DFT results

* CoAsP (P2_1/c): HSE06 V/N 13.7 Å^3/atom
* V11Fe (Immm), (001) slab, 12.4 Å thick film: PBEsol average DOS within approximately ±0.2 eV of the Fermi level 1.354 states/eV per atom
* RuFeP2 (Pmc21): HSE06 average DOS within approximately ±0.4 eV of the Fermi level 0.189 states/eV per atom, electron spin polarization in an energy window around E_F 15.11 %, maximum site-projected spin moment 0.850 μ_B
* Hf2ZnC (P2_1/m): r²SCAN a-axis length 3.257 Å, b 4.493 Å, unit-cell parameter c 8.698 Å
* ordered PtSe1.4Te0.6 (Cm), two-dimensional crystal, 2-layer-thick film: rVV10 average DOS within approximately ±0.2 eV of the Fermi level 0.236 states/eV per atom
* WSTe (Imm2): r2SCAN+D3(BJ) a-axis length 3.348 Å, b 27.17 Å, unit-cell parameter c 5.733 Å, crystallographic density D_x 8.750 g/cm3, mean nearest-neighbour distance 2.503 Å, mean interlayer distance 6.792 Å
* TaWMo3N5 (P3m1), neutral Ta vacancy, 40-atom cell, from the pure elements: HSE06 (remark: doubtful: it includes the strain energy of another functional's geometry) defect formation energy 1.82 eV
* V2WB6 (P6/mmm), (10-10) slab, 4.5 Å thick film: MACE-MPA-0 (machine-learned potential) surface energy σ 2.76 J/m^2
* ZrCoCu2 (I4/mmm), (100) slab, 3.6 Å thick film: PBEsol surface energy σ 2.05 J/m^2
* lithium manganese(II) phosphate (Cmcm), neutral O vacancy (3-fold site), 28 atoms per supercell: r²SCAN (remark: not the ground state; doubtful: a label or description may not fit the structure that was computed) average nearest-neighbor outward relaxation at the defect site -0.167 Å
* Ni5Al, (010) thin film, thickness ≈ 11 Å, indexed as {110} in the underlying cubic cell, Cu substituted for the outermost Ni: PBEsol work function 4.59 eV
* Pd (Fm-3m), W substituting for Pd, 1 in 27: optB88-vdW average DOS within approximately ±0.4 eV of the Fermi level 1.463 states/eV per atom
* SrPd4Si2 (P42/mnm), (001) surface, 5.6 Å film: HSE06 (remark: doubtful: it includes the strain energy of another functional's geometry) surface energy σ 1.24 J/m^2
* Sr3Pd (Cmcm), neutral Pd vacancy, Pd-rich limit, 24-atom supercell: r²SCAN defect formation energy 1.63 eV
* YAgS2 (P3m1), (11-20) slab, 10.0 Å thick film: HISS ionization energy 5.95 eV
* RuRh2Pd (P4/mmm), (110) slab, 5.7 Å thick film: r²SCAN (remark: doubtful) average DOS within approximately ±0.2 eV of the Fermi level 1.212 states/eV per atom